Formula & Symmetry & System & Functional & Remark & Result \\
\hline
alpha-Ge & - & substitutional Ta dopant, charge -1, 2 unpaired electrons, no free-carrier scattering & r²SCAN + T-matrix and Boltzmann transport & this method missed its lab check on dopants that give free carriers; leaves out scattering by the defect's spin or reorientation & defect concentration for a 10% reduction in lattice thermal conductivity at 300 K 6.8e+18 per cm³; defect concentration for a 50% reduction in lattice thermal conductivity at 300 K 1.5e+20 per cm³ \\
wurtzite AlN & - & P at the N position, neutral, averaged over directions & r²SCAN + T-matrix and Boltzmann transport & this method missed its lab check & defect concentration for a 10% reduction in lattice thermal conductivity at 300 K 7.3e+18 per cm³; defect concentration for a 50% reduction in lattice thermal conductivity at 300 K 1.3e+20 per cm³ \\
bixbyite In2O3 & No. 206 & Cr at the In position, C2-symmetric In site, charge +1, 2 unpaired electrons, no free-carrier scattering & HSE06 (partly with r²SCAN force constants) + T-matrix and Boltzmann transport & the same calculation in r2SCAN missed its lab check on dopants that give free carriers; the defect's scattering is probably a little low; leaves out scattering by the defect's spin or reorientation & defect concentration for a 10% reduction in lattice thermal conductivity at 300 K 1.8e+20 per cm³ \\
β-Si3N4 & - & Zr at the Si position, neutral, averaged over directions & r²SCAN + T-matrix and Boltzmann transport & this method missed its lab check; may not be converged in the phonon mesh; this method makes the pure crystal's conductivity far too high; a defect's relative effect may be much too large & defect concentration for a 10% reduction in lattice thermal conductivity at 300 K 2.2e+18 per cm³; defect concentration for a 50% reduction in lattice thermal conductivity at 300 K 3.5e+19 per cm³ \\
cubic C & No. 227 & interstitial Co atom, charge -1, no free-carrier scattering & HSE06 (partly with r²SCAN force constants) + T-matrix and Boltzmann transport & the same calculation in r2SCAN missed its lab check on dopants that give free carriers; from a small supercell, whose images affect the defect strongly & defect concentration for a 10% reduction in lattice thermal conductivity at 300 K 8.9e+17 per cm³; defect concentration for a 50% reduction in lattice thermal conductivity at 300 K 1.2e+19 per cm³ \\
zinc-blende GaP & F-43m & Mo on Ga's site, charge -1, no free-carrier scattering & HSE06 (partly with r²SCAN force constants) + T-matrix and Boltzmann transport & the same calculation in r2SCAN missed its lab check on dopants that give free carriers; the defect's scattering is probably a little low; from a small supercell, whose images affect the defect strongly & defect concentration for a 10% reduction in lattice thermal conductivity at 300 K 2.8e+19 per cm³; defect concentration for a 50% reduction in lattice thermal conductivity at 300 K 4.1e+20 per cm³ \\
monoclinic HfO2 & - & Sc at the Hf position, charge -1, no free-carrier scattering, averaged over directions & HSE06 (partly with r²SCAN force constants) + T-matrix and Boltzmann transport & the same calculation in r2SCAN missed its lab check on dopants that give free carriers; the defect's scattering is probably a little low; the host's anharmonic force constants fit less well than usual & defect concentration for a 10% reduction in lattice thermal conductivity at 300 K 1.7e+20 per cm³ \\
3C-SiC & F-43m & Pd on C's site, charge +2, no free-carrier scattering & r²SCAN + T-matrix and Boltzmann transport & this method missed its lab check on dopants that give free carriers; the defect's scattering is probably a little low; may not be converged in the phonon mesh & defect concentration for a 10% reduction in lattice thermal conductivity at 300 K 4.6e+18 per cm³; defect concentration for a 50% reduction in lattice thermal conductivity at 300 K 6e+19 per cm³ \\
zinc-blende InP & - & Si at the In position, charge +1, no free-carrier scattering & HSE06 (partly with r²SCAN force constants) + T-matrix and Boltzmann transport & the same calculation in r2SCAN missed its lab check on dopants that give free carriers; the defect's scattering is probably a little low & defect concentration for a 10% reduction in lattice thermal conductivity at 300 K 5.9e+18 per cm³; defect concentration for a 50% reduction in lattice thermal conductivity at 300 K 8.5e+19 per cm³ \\
alpha-Al2O3 & No. 167 & Ru at the Al position, charge -1, no free-carrier scattering, averaged over directions & PBEsol (partly with r²SCAN force constants) + T-matrix and Boltzmann transport & the same calculation in r2SCAN missed its lab check on dopants that give free carriers; the defect's scattering is probably a little low & defect concentration for a 10% reduction in lattice thermal conductivity at 300 K 2.7e+19 per cm³; defect concentration for a 50% reduction in lattice thermal conductivity at 300 K 4.6e+20 per cm³ \\
wurtzite GaN & P63mc & Se on N's site, charge +1, no free-carrier scattering, averaged over directions & HSE06 (partly with r²SCAN force constants) + T-matrix and Boltzmann transport & the same calculation in r2SCAN missed its lab check on dopants that give free carriers; the defect's scattering is probably a little low & defect concentration for a 10% reduction in lattice thermal conductivity at 300 K 6.8e+18 per cm³; defect concentration for a 50% reduction in lattice thermal conductivity at 300 K 1.1e+20 per cm³ \\
c-BP & - & La at the B position, neutral, La relaxed off the site & PBEsol (partly with r²SCAN force constants) + T-matrix and Boltzmann transport & the same calculation in r2SCAN missed its lab check; from a small supercell, whose images affect the defect strongly; the force constants are rough & defect concentration for a 10% reduction in lattice thermal conductivity at 300 K 6.8e+17 per cm³; defect concentration for a 50% reduction in lattice thermal conductivity at 300 K 1.3e+19 per cm³ \\